Simulation summary

amorphous InGaZnO4, In atom (with a share of the trapped electrons; neighbours O at 2.10, 2.24 and 2.30 Å; nearest metal In at 2.99 Å; 3.11 Å from the defect) at interstitial H (charge -1; as a hydroxyl; nearest metals Zn at 2.4 Å, Ga at 2.4 Å, Zn at 2.7 Å, In at 3.1 Å and In at 3.3 Å) / HSE06 on r2SCAN geometries (remark: such values missed their lab check, which had only other elements; a learned potential made the glass; metals trap two of the electrons, and in HSE06 such forms are almost never as stable as charge +1; includes a lasting rearrangement of the glass) / ¹¹⁵In nuclear quadrupole coupling constant (C_Q): -287 MHz / asymmetry parameter of the nuclear quadrupole interaction: 0.44